Simulation summary

MS0 run on Ta3NbCo2 in Fmm2 finished: volume = 15.0 Å³ per atom
HSE06 run on TaTiMo2 in Cmmm finished: volume = 16.2 Å³ per atom